At the PBEsol level, the cobalt nickel arsenide CoNiAs in P-62m shows a formation energy of -0.22 eV per atom. At the LDA level, the La-Zn-Al compound LaZnAl in C2/m (remark: doubtful: it includes the strain energy of another functional's geometry) shows a formation energy of -0.42 eV per atom. According to PET-OMat-S (machine-learned potential), the V-W compound V4W in R-3m has a formation energy of -0.04 eV per atom. According to mBEEF, Cd2Zn8Se3S5Te2 in C2 (remark: doubtful: it includes the strain energy of another functional's geometry) has a formation energy of -0.71 eV per atom. At the LDA level, a sheet of MnS6F2 in C2/m (number of layers: 1) (remark: not the ground state) shows a formation energy of -0.68 eV per atom. At the rMS-RPBEl level, the Mo-Ag compound Mo5Ag2 in I4/mmm (remark: doubtful: it includes the strain energy of another functional's geometry) shows a formation energy of 0.28 eV per atom. According to rev-vdW-DF2, PdPtSe2O6 in P-1 has a formation energy of -0.68 eV per atom. At the SevenNet-0 (machine-learned potential) level, the Sc-Ti-Ni compound ScTiNi in P-62m shows a formation energy of -0.37 eV per atom. At the PBEsol level, Ta3MoW2Al2 in I4mm shows a formation energy of -0.06 eV per atom. According to r²SCAN, the Co-Cu-Al compound CoCuAl2 in Cmme has a formation energy of -0.36 eV per atom. At the PBEsol+D3(BJ) level, GaGeSe in R-3m (remark: doubtful: it includes the strain energy of another functional's geometry) shows a formation energy of -0.32 eV per atom. At the PBEsol level, the Co-Ni-Cu compound Co2NiCu in P3m1 shows a formation energy of 0.03 eV per atom.